Crystal  Symmetry  System  Functional  Remark  Result
LaCo5P3  Cmcm  -  BLYP  -  density of states within about 0.4 eV of the Fermi level 0.740 states/eV per atom
Ni3PdB2  Pm  -  HSE  -  density of states within about 0.4 eV of the Fermi level 0.309 states/eV per atom
CaMgScIn  F-43m  Hf_Sc defect, 1-in-8 replacement  HISS  -  density of states within about 0.4 eV of the Fermi level 0.478 states/eV per atom
ScNi2Au  P4/mmm  neutral Au_Sc defect, 32 atoms per supercell  r2SCAN+rVV10  -  density of states within about 0.4 eV of the Fermi level 0.318 states/eV per atom
ZrCuAl2  P4/mmm  neutral C_i defect, 32 atoms per supercell  HSE  -  density of states within about 0.4 eV of the Fermi level 0.278 states/eV per atom
Heusler MnFe2Si  -  Ag_Si defect, 1-in-8 replacement  HSE  -  density of states within about 0.4 eV of the Fermi level 0.450 states/eV per atom; spin polarisation near the Fermi level -39.25 %; net spin moment of the cell 54.33 μB; largest spin moment on one atom 3.053 μB
Pt7Cu2  P-31m  -  r²SCAN  -  density of states within about 0.4 eV of the Fermi level 1.018 states/eV per atom
Co2Pd  I4/mmm  Cu_Pd defect, 20% Cu-doped  SCAN  -  density of states within about 0.4 eV of the Fermi level 0.737 states/eV per atom; spin polarisation near the Fermi level -63.70 %; net spin moment of the cell 19.93 μB; largest spin moment on one atom 1.933 μB
Pd5AuAl6  P2/m  -  r2SCAN+SOC  -  density of states within about 0.4 eV of the Fermi level 0.276 states/eV per atom
CaMg6Cu6  P6/mmm  neutral Ca_Mg defect (12-fold site), 39 atoms per supercell  r²SCAN  -  density of states within about 0.4 eV of the Fermi level 0.415 states/eV per atom
Au3In2Sb  Cmcm  -  v2-sregTM  -  density of states within about 0.4 eV of the Fermi level 0.363 states/eV per atom
Hf2RuGe2  P4/mbm  neutral V_Ru defect, 30 atoms per supercell  rev-vdW-DF2  -  density of states within about 0.4 eV of the Fermi level 0.381 states/eV per atom
Mg3Zn2  C2/m  Cd_Zn defect, 1-in-12 replacement  HISS  -  density of states within about 0.4 eV of the Fermi level 0.254 states/eV per atom
delta′-Ti2N  -  Al_Ti defect, 1-in-20 replacement  r²SCAN  -  density of states within about 0.4 eV of the Fermi level 0.457 states/eV per atom
PuReB2  Pnma  neutral V_Re defect, 32 atoms per supercell  GGA-PBEsol  -  density of states within about 0.4 eV of the Fermi level 1.337 states/eV per atom; spin polarisation near the Fermi level 0.70 %; net spin moment of the cell 0.210 μB; largest spin moment on one atom 4.219 μB
Ta2Co  I4/mcm  Ti_Ta defect, 1-in-16 replacement  GGA-PBEsol  -  density of states within about 0.4 eV of the Fermi level 0.941 states/eV per atom
TiNb2Pt  P42/mmc  neutral Nb_Ti defect, 32 atoms per supercell  GGA-PBEsol  -  density of states within about 0.4 eV of the Fermi level 0.901 states/eV per atom
Zr3N2  R3m  neutral V_N defect (site 2 of 2), 35 atoms per supercell  r²SCAN  -  density of states within about 0.4 eV of the Fermi level 0.567 states/eV per atom
Ti3V2CrC6  C2/m  Hf_Ti defect (site 1 of 2), 1-in-6 replacement  MS0  -  density of states within about 0.4 eV of the Fermi level 0.293 states/eV per atom; spin polarisation near the Fermi level 4.46 %; net spin moment of the cell 4.363 μB; largest spin moment on one atom 2.017 μB
B2 VRu  Pm-3m  -  optB88-vdW  -  density of states within about 0.4 eV of the Fermi level 1.706 states/eV per atom
TaSi2  P3212  Co_Si defect, 1-in-18 replacement  GGA-PBEsol  -  density of states within about 0.4 eV of the Fermi level 0.387 states/eV per atom; spin polarisation near the Fermi level -5.76 %; net spin moment of the cell 0.461 μB; largest spin moment on one atom 0.388 μB
L12 Ni3Sn  -  Zn_Sn defect, 1-in-8 replacement  HSE  -  density of states within about 0.4 eV of the Fermi level 0.620 states/eV per atom
Ba2CuO3  Immm  -  vdW-DF3-opt2  -  density of states within about 0.4 eV of the Fermi level 0.127 states/eV per atom
Ca4MgAg  P4/mmm  neutral Ca_i defect, 24 atoms per supercell  r2SCAN+SOC  -  density of states within about 0.4 eV of the Fermi level 0.806 states/eV per atom
Mg4Ir2GeSi  P-6m2  -  r²SCAN  -  density of states within about 0.4 eV of the Fermi level 0.255 states/eV per atom
MgNi2In4  R-3m  Zn_Ni defect, 1-in-8 replacement  HSE  -  density of states within about 0.4 eV of the Fermi level 0.354 states/eV per atom
Sr2Ir4InSb3  C222  -  GGA-PBEsol  -  density of states within about 0.4 eV of the Fermi level 0.552 states/eV per atom
TiMnTe4  P-3m1  neutral V_Ti defect, 24 atoms per supercell  HSE  -  density of states within about 0.4 eV of the Fermi level 0.381 states/eV per atom; spin polarisation near the Fermi level 23.00 %; net spin moment of the cell 11.73 μB; largest spin moment on one atom 3.981 μB
VRh  P4/mmm  Hf_V defect, 1-in-16 replacement  r²SCAN  -  density of states within about 0.4 eV of the Fermi level 0.990 states/eV per atom
La2ZnN2  I4/mmm  O_N defect, 1-in-10 replacement  HSE  doubtful: the cells may differ in a second way, such as a distortion that only some of them made, so their differences needn't come from the stated change  density of states within about 0.4 eV of the Fermi level 0.209 states/eV per atom
RuIr  I41/amd  Au substituting for Ir, 1 in 16  BEEF-vdW  -  density of states within about 0.4 eV of the Fermi level 1.061 states/eV per atom
HfTi9Ge6  P312  As substituting for Ge, 1 in 12  GGA-PBEsol  -  density of states within about 0.4 eV of the Fermi level 0.763 states/eV per atom